Calculated properties

RhPd₂Be₃ intermetallic [P4/mmm]; r2SCAN; hyperbolic bandwidth: 0.00 eV; average interband ε₂ between 800 and 2500 nm: 19
YScCu intermetallic [Pnma]; r2SCAN; hyperbolic bandwidth: 0.00 eV; average interband ε₂ between 800 and 2500 nm: 32
CaMgAg₄Zn₂ intermetallic [R-3m]; r2SCAN; hyperbolic bandwidth: 0.00 eV; average interband ε₂ between 800 and 2500 nm: 31
Sr₂Mg₆Al intermetallic [C2/m]; r2SCAN; hyperbolic bandwidth: 0.00 eV; average interband ε₂ between 800 and 2500 nm: 51